Simulation summary

Calculations on an O atom (bonded to 3 In and 1 Ga; 3.83 Å from the defect) at an O vacancy (charge +2; the missing O was bonded to 3 In and 1 Ga; nearest metals Ga at 2.2 Å, In at 2.2 Å, In at 2.3 Å, In at 2.6 Å and Ga at 3.4 Å) in amorphous InGaZnO4 with HSE06 on r2SCAN geometries (remark: such values missed their lab check; a learned potential made the glass) yield a quadrupole coupling C_Q of ¹⁷O of 2.73 MHz.